Calculated properties

crystal	symmetry	theory	bulk modulus B [GPa]
Ti3WNi2	P4/mmm	MACE-MPA-0 (machine-learned potential)	154
Al2GdPt5	#139	PBEsol	193
C4Mo3Zr3	#5	PET-OMAD-S (machine-learned potential)	223
Cl6SiTl2	#225	LDA	27